{"formula": "tetragonal Ta₂Si", "sg": "I4/mcm", "case": "Pd replacing Si (PdSi), on 1 of 8 sublattice sites", "xc": "PET-OMAD-S (machine-learned potential)", "substitutional energy [eV]": 1.41}
{"formula": "LaScTiIr2", "sg": "I-4m2", "case": "(100) surface, 6.4 Å film", "xc": "HSE06 hybrid DFT", "remark": "doubtful: it includes the strain energy of another functional's geometry", "surface energy σ [J/m2]": 1.47}